RPBE on rescaled r²SCAN geometries gives a free-standing 0.82 nm diameter [001] nanowire of titanium monosilicide (No. 62) (18 atoms/cell, cell formula Ti9Si9) (remark: this method missed its lab check on elements' work functions) an electron work function of 4.03 eV.
DD-RSH-CAM predicts that the Mo_In defect in wurtzite indium nitride (remark: a further charge may be stable; this method missed its lab check) has a highest stable defect charge state of 3 e and a lower limit of the stable charge states of 0.00 e.